Q: What does r2SCAN+rVV10 give for C9H16O4 in C2/c?
A: The nearest-neighbour bond length d(H–O) is 1.01 angstrom, the nearest-neighbour bond length d(C–H) is 1.09 angstrom and the nearest-neighbour bond length d(C–O) is 1.23 angstrom.

Task: estimate the r²SCAN result for Al4Mg3Ge2 in P-62m.
Answer: nearest-neighbour bond length d(Al–Ge) 2.59 angstrom, minimum Al–Al interatomic distance 2.69 angstrom and nearest-neighbour bond length d(Mg–Al) 2.84 angstrom

Q: What does r²SCAN give for PuMnNa2S4 in P2/m?
A: The nearest-neighbour bond length d(Mn–S) is 2.62 angstrom, the nearest-neighbour bond length d(Pu–S) is 2.65 angstrom and the nearest-neighbour bond length d(Na–S) is 2.85 angstrom.

Task: estimate the r²SCAN result for Ti6VNi5 in P2/m.
Answer: nearest-neighbour bond length d(Ti–Ni) 2.49 angstrom and nearest-neighbour bond length d(Ti–V) 2.66 angstrom